{"formula": "Cl–Si₃–H structure stretched by 1.5% at a 2D electron density of 16×10¹² cm⁻²", "xc": "VASP (PBE, rigid bands)", "Stark-effect gap shift ΔEg [meV]": 23, "capacitance-equivalent thickness (CET) [nm]": 1.58}
{"formula": "H|Ge1Si1|F at −1% strain with 15×10¹² holes per cm²", "xc": "VASP (PBE, rigid bands)", "Stark-effect gap shift ΔEg [meV]": 29}